Formula & Space group & Theory & Result \\
\hline
hexagonal Au5 In1 & P-6m2 & PET-MAD-S 1.6 (machine-learned potential) & elastic constant C44 31.36 GPa; Poisson's ratio (Hill average) 0.430; longitudinal speed of sound in a polycrystal 2.769 km/s; transverse speed of sound in a polycrystal 0.969 km/s; elastic Debye temperature 123.7 K \\
hexagonal H3 Pd1 Rb1 & P63/mmc & MACE-MPA-0 (machine-learned potential) & elastic constant C44 4.92 GPa; Poisson's ratio (Hill average) 0.293 \\
hexagonal As1 Ba1 & P-6m2 & SG4 & elastic constant C44 17.18 GPa; Poisson's ratio (Hill average) 0.298; longitudinal speed of sound in a polycrystal 3.360 km/s; transverse speed of sound in a polycrystal 1.803 km/s; elastic Debye temperature 183.9 K \\
trigonal Ge1 Hg1 S2 & P-3m1 & PBEsol & elastic constant C44 2.21 GPa; Poisson's ratio (Hill average) 0.340 \\
rhombohedral Ag1 I6 La1 Na2 & R3 & SevenNet-l3i5+D3(BJ) (machine-learned potential) & elastic constant C44 4.55 GPa; Poisson's ratio (Hill average) 0.410; longitudinal speed of sound in a polycrystal 2.395 km/s; transverse speed of sound in a polycrystal 0.934 km/s; elastic Debye temperature 94.38 K \\
tetragonal Al3 Cu1 Ni1 Pt1 & P4mm & MACE-MPA-0 (machine-learned potential) & elastic constant C44 85.14 GPa; Poisson's ratio (Hill average) 0.379 \\
hexagonal Ba1 Bi1 & P-6m2 & SG4 & elastic constant C44 17.30 GPa; Poisson's ratio (Hill average) 0.297; longitudinal speed of sound in a polycrystal 2.645 km/s; transverse speed of sound in a polycrystal 1.420 km/s; elastic Debye temperature 134.0 K \\
AgAl4Si & R-3m & PET-OMat-S (machine-learned potential) & elastic constant C44 21.79 GPa; Poisson's ratio (Hill average) 0.350; longitudinal speed of sound in a polycrystal 5.386 km/s; transverse speed of sound in a polycrystal 2.589 km/s; elastic Debye temperature 327.6 K \\
tetragonal As1 Ga1 Ti1 & P4/nmm & PET-OMat-S (machine-learned potential) & elastic constant C44 7.68 GPa; Poisson's ratio (Hill average) 0.384 \\
tetragonal As1 Cu2 P1 Si2 Ti2 & P4mm & PET-OMat-S (machine-learned potential) & elastic constant C44 71.71 GPa; Poisson's ratio (Hill average) 0.265; longitudinal speed of sound in a polycrystal 6.193 km/s; transverse speed of sound in a polycrystal 3.502 km/s; elastic Debye temperature 478.5 K \\
rhombohedral Cd1 Mn2 O6 Zr1 & R3 & MACE-MPA-0 (machine-learned potential) & elastic constant C44 37.08 GPa; Poisson's ratio (Hill average) 0.346; longitudinal speed of sound in a polycrystal 6.088 km/s; transverse speed of sound in a polycrystal 2.951 km/s; elastic Debye temperature 430.3 K \\
cubic Hf1 In1 Li1 Pd1 & F-43m & PBEsol & elastic constant C44 96.09 GPa; Poisson's ratio (Hill average) 0.269; longitudinal speed of sound in a polycrystal 4.546 km/s; transverse speed of sound in a polycrystal 2.554 km/s; elastic Debye temperature 331.4 K \\